Simulation summary

Q: What does DFT-PBEsol give for NiAs-type IrSn (space group P6<sub>3</sub>/mmc)?
A: The density of states within about 0.2 eV of the Fermi level is 0.391 states/eV per atom, the mean Fermi velocity is 7.981 10⁵ m/s, the Drude plasma energy (mean over directions) is 6.325 eV, the Drude plasma energy (in the basal plane) is 6.836 eV, the Drude plasma energy (along c) is 5.151 eV and the resistivity times mean free path, ρλ (mean over directions) is 10.99 10⁻¹⁶ Ω m².